Calculated properties

Compound; Space group; Method; Electronic DOS in a window of about ±0.4 eV centered on the Fermi energy [states/eV per atom]
CoNi2Al4; No. 166; DFT (r2SCAN); 0.250